an extra Ca atom in organosilicate glass (SiCOH) with CH2 as a quarter of its bridges, charge +2, Fermi level at mid-gap, mean over cells' lowest sites by HSE06 on r2SCAN geometries (remark: not checked against measurements; the glass is a bond-switching model) → insertion energy relative to an isolated Ca atom -2.72 eV
SiO2 glass of ordinary density modelled by the bond-switching method, one Ar atom, lowest-energy site in one cell, centered 2.89 Å from the nearest atom of the pristine glass, shortest contact Ar–O 2.98 Å by r2SCAN+rVV10 (remark: not checked against measurements; the glass is a bond-switching model) → solution energy E_sol (gas-phase reference, negative = bound) -0.18 eV, zero-point vibrational energy (ZPVE) correction to the solution energy 0.01 eV
amorphous SiOCN with 11% H (modelled as Si40O40N18C10H14), one HCl molecule, at one cell's lowest site, centred 3.17 Å from the nearest atom of the undisturbed glass, closest contact H to N 1.87 Å by PBE0-D3(BJ) on r2SCAN+rVV10 geometries (remark: not checked against measurements; the glass is a bond-switching model; for the intact gas, which may also react with the glass) → solution energy E_sol (gas-phase reference, negative = bound) -0.59 eV
Hf (hafnium metal) (P63/mmc), O–vacancy complex, O coordinated by 5 Hf, vacancy formation energy included, O from H2O releasing H2 by PBEsol on rescaled r2SCAN geometries (remark: not checked against measurements; a site further from the vacancy may bind it more) → dissolution energy neglecting zero-point vibrations -0.74 eV, solution energy including r2SCAN zero-point energy -0.97 eV